When Ge:Ti (Fd-3m, 3.12 at.% substitutional, N_Ti = 1.4×10²¹ cm⁻³) (periodic array of neutral dopants, at the undoped r2SCAN lattice, no spin-orbit coupling, conduction band edge taken at L) is calculated with DFT (r2SCAN) (remark: not checked against measurements), the mean energy of the Ti d level in the conduction band (above the valence band edge) is 1.16 eV, the bottom of the Ti d level in the conduction band (above the valence band edge) is 0.57 eV, the top of the Ti d level in the conduction band (above the valence band edge) is 2.89 eV, the filling of the Ti d level in the conduction band is 0.0 % and the share on Ti of the Ti d level in the conduction band is 60 %.